Calculated properties

Compound; Case; Theory; Remark; Total electron-impact ionization cross section at 70 eV [Å²]; Total electron-impact ionization cross section at 100 eV [Å²]; Total electron-impact ionization cross section at 200 eV [Å²]; Total electron-impact ionization cross section at 500 eV [Å²]; Total electron-impact ionization cross section at 1000 eV [Å²]
gaseous ScCl2(NHtBu); name: (tert-butylamido)dichloroscandium; binary-encounter-Bethe (BEB) theory on G0W0 levels//ωB97X-D3(BJ); not checked against measurements; 24.5; 23.7; 18.6; 10.8; 6.52
gaseous SeH(NiPr2); name: (diisopropylamido)hydridoselenium; binary-encounter-Bethe (BEB) theory on G0W0 levels//ωB97X-D3(BJ); not checked against measurements; 25.1; 24.1; 18.7; 10.8; 6.49
gaseous ZrFCl2; name: dichlorofluorozirconium; binary-encounter-Bethe (BEB) theory on G0W0 levels//ωB97X-D3(BJ); not checked against measurements; 12.2; 11.9; 9.52; 5.63; 3.43
gaseous MoCl4(NMe2); name: tetrachloro(dimethylamido)molybdenum; binary-encounter-Bethe (BEB) theory on G0W0 levels//ωB97X-D3(BJ); not checked against measurements; 27.5; 26.4; 20.6; 11.9; 7.15
gaseous BMeF; name: fluoro(methyl)boron; binary-encounter-Bethe (BEB) theory on G0W0 levels//ωB97X-D3(BJ); not checked against measurements; 5.98; 5.97; 4.92; 3.00; 1.85
gaseous InMe2(NSi2H6); name: (disilylamido)dimethylindium; binary-encounter-Bethe (BEB) theory on G0W0 levels//ωB97X-D3(BJ); not checked against measurements; 22.0; 21.0; 16.4; 9.57; 5.80
gaseous Si(SiH3)Cl; name: chloro(silyl)silicon; binary-encounter-Bethe (BEB) theory on G0W0 levels//ωB97X-D3(BJ); not checked against measurements; 12.0; 11.1; 8.11; 4.46; 2.63
gaseous GaMeBr; name: bromo(methyl)gallium; binary-encounter-Bethe (BEB) theory on G0W0 levels//ωB97X-D3(BJ); not checked against measurements; 11.0; 10.4; 8.15; 4.88; 3.03
gaseous IrO(OH); name: hydroxooxoiridium; binary-encounter-Bethe (BEB) theory on G0W0 levels//ωB97X-D3(BJ); not checked against measurements; 9.46; 9.44; 7.88; 4.84; 2.99
gaseous Co(SiH3)(CO); name: carbonyl(silyl)cobalt; binary-encounter-Bethe (BEB) theory on G0W0 levels//ωB97X-D3(BJ); not checked against measurements; 11.8; 11.6; 9.71; 6.11; 3.84
gaseous ZnMe2(NCMe); name: (acetonitrile)dimethylzinc; binary-encounter-Bethe (BEB) theory on G0W0 levels//ωB97X-D3(BJ); not checked against measurements; 16.4; 16.2; 13.4; 8.32; 5.21
gaseous MgEt2; name: diethylmagnesium; binary-encounter-Bethe (BEB) theory on G0W0 levels//ωB97X-D3(BJ); not checked against measurements; 16.3; 15.4; 11.7; 6.64; 3.97
gaseous SbCl3(OMe2); name: trichloro(dimethyl ether)antimony; binary-encounter-Bethe (BEB) theory on Hartree-Fock orbitals with an ωB97M-V threshold; not checked against measurements; 20.0; 19.4; 15.2; 8.79; 5.30
gaseous RuClBr2; name: dibromochlororuthenium; binary-encounter-Bethe (BEB) theory on G0W0 levels//ωB97X-D3(BJ); not checked against measurements; 17.2; 16.4; 12.7; 7.32; 4.40
gaseous MoBr5; name: molybdenum pentabromide; binary-encounter-Bethe (BEB) theory on G0W0 levels//ωB97X-D3(BJ); not checked against measurements; 26.8; 25.0; 18.7; 10.5; 6.26
gaseous SiHClI; name: chloroiodosilyl radical; binary-encounter-Bethe (BEB) theory on G0W0 levels//ωB97X-D3(BJ); not checked against measurements; 12.5; 11.6; 8.46; 4.66; 2.75